Computed values

According to RPBE on rescaled r2SCAN geometries, interstitial O in ZrN (Fm-3m) (most stable site, O next to 4 Zr and 4 N, O taken from O2 gas) (remark: not checked against measurements) has a dissolution energy neglecting zero-point vibrations of -0.15 eV and a heat of solution with the ZPE correction calculated in r2SCAN of -0.07 eV.

According to optB86b-vdW on r2SCAN geometries, a Si_Ta center in NTa (P6̄2m) (most favorable crystallographically distinct site, rich conditions limited only by the pure elements or spontaneous vacancies, no other intermetallics or compounds included) (remark: not checked against measurements; may not be converged with the cell's size) has a dissolution energy of Si from bulk Si (Ta-rich) of 2.65 eV and a dissolution energy of Si from bulk Si (N-rich) of -0.03 eV.

At the RPBE on r2SCAN geometries level, a Ga_Mo center in CMo (P6̄m2) (remark: not checked against measurements) shows a defect formation energy of dissolved Ga, chemical potentials fixed by bulk Ga and bulk Mo of 4.11 eV.

According to PBEsol on r2SCAN geometries, interstitial Rh in amorphous SnO₂ (total charge +3, EF halfway between the band edges, sample mean over cells with the metal at each cell's lowest-energy site) (remark: not checked against measurements; a learned potential made the glass; charge or spin leaves the guest in some cells; this method may prefer other sites) has a solution energy relative to bulk Rh of -2.06 eV and a formation energy with μ_Rh set to the energy of an isolated Rh atom of -8.73 eV.

At the optB86b-vdW on r2SCAN geometries level, a Nbᵢ center in CHf (Fm3̄m) (remark: not checked against measurements) shows a solution energy of Nb relative to bulk Nb of 9.82 eV.

At the r2SCAN meta-GGA level, interstitial Ir in Ti2CN (I41/amd) (an ordered alloy) (remark: not checked against measurements) shows a solution energy of Ir relative to bulk Ir of 9.65 eV.

At the DD-PBE0 on r2SCAN geometries level, interstitial Ru in amorphous Y₂O₃ (total charge +2, EF halfway between the band edges, sample mean over cells with the metal at each cell's lowest-energy site) (remark: not checked against measurements; a learned potential made the glass; the glass settled further in some cells) shows a formation energy with μ_Ru set to the energy of an isolated Ru atom of -3.90 eV.

According to r2SCAN meta-GGA, a Mnᵢ center in RhSi (Pnma) (remark: not checked against measurements) has a solution energy of Mn relative to bulk Mn of 2.64 eV.

According to r2SCAN meta-GGA, an Ag_Rh center in AlRh (Pm3̄m) (remark: not checked against measurements) has a defect formation energy of dissolved Ag, chemical potentials fixed by bulk Ag and bulk Rh of 2.99 eV.

According to DD-PBE0 on r2SCAN geometries, an extra La atom in amorphous Y2Si2O7 (charge +1, Fermi level at mid-gap, mean over cells' lowest sites) (remark: not checked against measurements; a learned potential made the glass) has a formation energy with μ_La set to the energy of an isolated La atom of -6.64 eV.

At the optB86b-vdW on r2SCAN geometries level, a K_Ru center in RuSi (Pm3̄m) (rich limits from the elemental reference phases or the onset of spontaneous vacancy formation, neglecting secondary compound phases) (remark: not checked against measurements; may not be converged with the cell's size) shows a dissolution energy of K from bulk K (Ru-rich) of 6.47 eV and a dissolution energy of K from bulk K (Si-rich) of 5.87 eV.